DFT results

At the HSE level, an O vacancy with Mg in place of Hf beside it near the interface of monoclinic HfO2(001) on amorphous SiO2 (located in the monoclinic-phase HfO₂, 0.7 Å off interface #1) (remark: one site in one model; this method missed its lab check) shows an isotropic hyperfine coupling constant A_iso of the 177Hf nucleus with the most spin density, charge state -1 of 571.3 MHz.